Computed values

formula & case & functional & remark & computed gap of the cell at Γ (before the molecule comes) [eV] & computed gap of the cell at Γ (with the molecule beside it, before it reacts) [eV] \\
\hline
Si$_{2}$N$_{2}$O with an amorphous structure & reaction Si-N + CH3OH → Si-OCH3 + H-N of one molecule with one Si-N bond, a single 1.69 Å bond taken as typical, Si under attack has 1 Si–O and 3 Si–N bonds, leaving N bridges 3 Si with angles of 90° and 156° to the attacked bond & PBE0-D3(BJ) on r2SCAN+rVV10 geometries & a learned potential made the glass & 4.96 & 5.05 \\